Simulation summary

rock-salt CdS, initial space group Pmmn by r2SCAN (remark: doubtful: it includes the strain energy of another functional's geometry) → energy difference ΔE with respect to the zincblende phase 84.45 meV per atom
diamond (C) by PBE → total (electronic + ionic) dielectric constant 5.9 [expt.: static permittivity = 5.7 (cubic)]
In₃BP₄ [P-43m] by PBEsol (remark: doubtful) → hole conductivity effective mass (directional harmonic mean) 0.474 mₑ
RbTl₂CoO₃ [Pmmn] by PBE+U → calculated Eg sampled on the k-grid (possibly larger than the full-zone gap, set to 0 when less than 0.1 eV) 1.39 eV